Simulation summary

| crystal | space group | case | method | calculated energy band gap [eV] |
|---|---|---|---|---|
| AlBNP | P3m1, No. 156 | (0001) biaxial strain, ε = +0.75% | HSE06 hybrid DFT | 2.25 |
| MgHg<sub>4</sub>SeTe<sub>4</sub> | R3m, No. 160 | - | B3LYP | 0.27 |